DFT results

- magnesium scandium sulfide in #227: r²SCAN, of the electrons alone, at long wavelengths linear birefringence 0.000, refractive index (RI) 2.396
- pyrochlore cadmium pyroantimonate: r²SCAN, of the electrons alone, at long wavelengths linear birefringence 0.000, refractive index (RI) 2.056
- Rb2HgSnTe4 (rubidium mercury tin telluride) in #121: HSEsol, of the electrons alone, at long wavelengths linear birefringence 0.512, refractive index (RI) 2.639
- Sc2MoO6 (scandium molybdenum oxide) in #136: r²SCANh, of the electrons alone, at long wavelengths linear birefringence 0.087, refractive index (RI) 2.281
- Sm3AlO6 (samarium aluminum oxide) in #36: r²SCAN, of the electrons alone, at long wavelengths linear birefringence 0.019, refractive index (RI) 1.954
- Ba5O21Si8 in #15: r²SCAN0, of the electrons alone, at long wavelengths linear birefringence 0.021, refractive index (RI) 1.587
- ordered ZnTe0.2Se0.8 in #119: r²SCANh, of the electrons alone, at long wavelengths linear birefringence 0.007, refractive index (RI) 2.524
- K3O4Sb in #13: r²SCANh, of the electrons alone, at long wavelengths linear birefringence 0.075, refractive index (RI) 1.708